Computed values

At the r2SCAN+rVV10 level, CoLu2MgO6 [#148] shows an energy of formation of -2.9 eV per atom.
At the GFN1-xTB (tight binding) level, Al4InP3As2 [#44] (-3.6% (001) biaxial strain) (remark: without LO-TO splitting) shows a top optical phonon of 440 cm⁻¹.
At the HSE06 level, D03 Ta3W [Fm-3m] (remark: without LO-TO splitting) shows a top optical phonon of 181 cm⁻¹.
At the PBEsol level, Cu3Hf [#221] shows a volume of 14 Å³ per atom.
At the HSE06 level, GaCu2Ti [#123] (remark: doubtful: it relaxed to a cell whose proportions differ from the given one's by over 8%) shows an energy of formation of -0.1 eV per atom.
According to r²SCAN, LaBaS2F [#129] has a volume of 26 Å³ per atom.
According to r2SCAN+D3(BJ), Mg3AlGaSe6 [R3m] (+3% uniaxial strain along [1-100], other dimensions held) has a lowest optical phonon at the zone centre (negative if imaginary) of 23.35 cm⁻¹.
According to PBEsol, Bi2GeO5 [#36] has a mean electronic relative permittivity of 5.433 and a long-wavelength refractive index (mean over directions) of 2.331.
At the PBEsol level, Na3MoO3F3 [R3] (-1.5% biaxial strain in the (0001) plane) shows a static permittivity of 6.
According to PBEsol, GaPdAg [#187] (in the unit cell of MgPdGa) has a density of states within about 0.2 eV of the Fermi level of 0.351 states/eV per atom, a mean Fermi velocity of 8.844 10⁵ m/s, a Drude plasma energy (mean over directions) of 7.331 eV, a Drude plasma energy (in the basal plane) of 7.976 eV, a Drude plasma energy (along c) of 5.829 eV and a resistivity times mean free path, ρλ (mean over directions) of 9.421 10⁻¹⁶ Ω m².
According to PBEsol, YLaSbN2 [#107] has a resistivity times mean free path, ρλ (along c) of 33.73 10⁻¹⁶ Ω m².
According to rev-vdW-DF2, Ti3TaC2N2 [#123] (remark: doubtful: it includes the strain energy of another functional's geometry) has an energy of formation of -1.4 eV per atom.
At the SG4 level, HgHCl [#1] shows a hole mass (harmonic mean over directions) of 1.737 m_e.
According to PET-MAD-S 1.6 (machine-learned potential), ZnMo6Si [#200] has a longitudinal speed of sound in a polycrystal of 6.113 km/s, a transverse speed of sound in a polycrystal of 3.542 km/s and an elastic Debye temperature of 477.1 K.
At the HSE06+SOC level, Gd3Te2Se [#164] (remark: not the ground state) shows a net moment of 3.6 μB per atom.
According to PET-OMat-S (machine-learned potential), Ag2SiTe3 [Imm2] (remark: metallic, and in good metals electrons carry most of the heat; the lattice part leaves out scattering by electrons, so may be too high) has a lowest optical phonon at the zone centre (negative if imaginary) of 28.54 cm⁻¹, a mean lattice thermal conductivity at 300 K of 0.949 W/(m K) and a mean lattice thermal conductivity at 300 K with a single isotope of each element of 0.954 W/(m K).
According to HSE06, TiAs [P-6m2] (-1% biaxial strain in the (0001) plane) has a density of states within about 0.2 eV of the Fermi level of 0.205 states/eV per atom, a spin polarisation near the Fermi level of 15.63 %, a largest spin moment on one atom of 0.703 μB, an energy relative to the unstrained cell of 2.133 meV/atom and a mean in-plane stress, positive in tension of -2.088 GPa.
At the HSE06 level, PbSn3Rh2 [#42] shows a bulk modulus of 118 GPa.
At the HLE16 level, TaTiLaO6 [#163] (+1% (0001) biaxial strain) (remark: doubtful) shows a computed smallest direct gap of 1.946 eV.
At the HSE06 level, SnAg2MgS4 [#121] shows a computed band gap of 1.6 eV.
At the PBEsol level, Cu4AgNb [#216] shows a bulk modulus of 176 GPa.
At the r²SCAN level, TlAgTe [#62] shows a computed band gap of 0.9 eV.
According to PBEsol, low-pressure Mg3BN3 (+1.5% [1-100] uniaxial strain) (remark: without LO-TO splitting) has a top optical phonon of 1808 cm⁻¹.
At the r²SCAN level, AlGa5As4N2 [#156] shows an energy of formation of -0.3 eV per atom.